DFT results

| formula | space group | system | method | formation energy ΔEf with the Fermi level at the center of the bandgap [eV] |
|---|---|---|---|---|
| Li4WO5 | P-1 | Nb on W's site, in the growth that favours it most | r²SCAN with HSE06 band edges | 0.19 |
| alpha-Ga4GeO8 | C2/m | Al on Ge's site, in the growth that favours it most | r²SCAN with HSE06 band edges | 0.92 |